Simulation summary

reaction Ru(tmm)(CO)2* → Ru(tmm)(CO)* + CO* on Ru(10-11), tmm: trimethylenemethane; harmonic transition-state theory on optB88-vdW//rev-vdW-DF2 (remark: the same calculation in rev-vdW-DF2 missed its lab check on barriers); lg(k_fwd/s⁻¹) at 200 °C 11.0; lg(k_fwd/s⁻¹) at 300 °C 11.5; lg(k_fwd/s⁻¹) at 400 °C 11.9; log10 of the reverse rate coefficient in s⁻¹ per surface site at 300 °C, for unit coverages of the reacting species 8.1